Crystal & Case & Theory & Remark & Quadrupole coupling C_Q of ¹¹⁵In [MHz] \\
\hline
a-InGaO (In:Ga = 1:1) & In atom (bonded to 5 O at 2.05 to 2.19 Å) (the higher in coupling of 2 such), defect-free, quenched sample 3 & HSE06 on r²SCAN geometries & such values missed their lab check, which had only other elements; a learned potential made the glass & 275 \\